{"compound": "Ba1 O3 Ti1(1 0 1) slab", "space_group": "P4mm", "system": "tetragonal perovskite structure, 17.2 Å slab, relaxed in the 1×1 cell, cut between atomic planes 0.05 Å apart, with O outermost on both sides, on one of the slab's two faces, for the Ti atom 1.23 Å below the outermost atom", "method": "DFT-r2SCAN", "remark": "in r2SCAN the structure is unstable, or nearly so, even before it's strained; may depend on the slab's thickness", "shortest Ti-O distance (the higher of its 2 distinct values) [Å]": 1.733}
{"compound": "Ga1 N1", "space_group": "P63mc", "system": "Ni interstitial at a perfect basal screw dislocation, Burgers vector 1/3⟨11-20⟩, line along ⟨11-20⟩, core structure: shuffle set, in the middle of a six-membered ring, one defect per 12.7 Å of line", "method": "HSE06 on r²SCAN geometries", "remark": "the same calculation in r2SCAN missed its lab check in Si", "binding energy to the dislocation (positive if they attract, charge +1) [eV]": 2.14, "binding energy to the dislocation (positive if they attract, charge +2) [eV]": 1.81, "binding energy to the dislocation (positive if they attract, charge 0) [eV]": 2.47}